Calculated properties

Crystal; Space group; Case; Functional; Remark; Lowest zone-centre optic mode frequency (negative when imaginary) [cm-1]
SiH3Br (bromosilane); No. 36; under 3 GPa pressure; DFT (LDA); doubtful: it relaxed to a cell whose proportions differ from the given one's by over 8%; 60.89